| Crystal | Space group | System | Theory | Remark | Conduction band minimum below the vacuum level [eV] | observed |
|---|---|---|---|---|---|---|
| trigonal In2AlPAs2 | P3m1 | (11-20) surface plane, 8.4 Å thick film | HSEsol | - | 3.80 | - |
| monoclinic Sc2AlIn3N6 | C2/m | (010) surface plane, 9.5 Å thick film | DFT-LDA | - | 3.67 | - |
| GeSi3 | Pmn21 | (100) surface, 5.9 Å film, hydrogen-capped | HSE06@PBE | - | 2.68 | - |
| trigonal BaNa2S2 | P-3m1 | (11-20) surface plane, 11.4 Å thick film | GGA-PBEsol | - | 2.02 | - |
| rhombohedral Zn5S4Se | R3m | (11-20) surface plane, 3.9 Å thick film | GGA-PBE | - | 3.33 | - |
| SiP | - | sheet | DFT-LDA | - | 4.22 | - |
| MoSTe | - | sheet | PBE0@PBE | doubtful | 4.24 | - |
| monoclinic Sb2SeTe2 | Cm | sheet, 1-layer | r2SCAN+rVV10 | doubtful | 4.47 | - |
| orthorhombic Pb3SSeTe | Imm2 | (010) surface plane, 6.3 Å thick film | GGA-PBE | - | 3.22 | - |
| Na2HCl | - | (11-20) film, approximately 7 Å thick, {110} in cubic notation, with bromine replacing the outermost chlorine | GGA-PBEsol | - | 1.69 | - |
| 3R-WS2 | R3m | sheet, 5 monolayers | DFT-LDA | doubtful | 4.47 | - |
| trigonal ZrAsBr | P3m1 | sheet, 2 monolayers | r²SCAN | doubtful | 3.51 | - |
| orthorhombic TiPtSiGe | Pmn2_1 | (100) surface plane, 3.6 Å thick film | r²SCAN | - | 4.13 | - |
| PbSnSeS | - | sheet | GGA-PBEsol | doubtful | 2.89 | - |
| β-Ga2Se3 | Cc | (010) surface plane, 17.5 Å thick film | GGA-PBEsol | - | 4.11 | - |
| stishovite (SiO2) | - | (100) surface plane, 10.5 Å thick film | MS2 | - | 3.59 | SiO2 (phase not stated): electron affinity 0.9 eV |